Calculated properties

orthorhombic Y3Ir2Cu2Si4 (Immm, No. 71) by r²SCAN → real part of the dielectric function at 633 nm 3.8, ε2 at 633 nm 14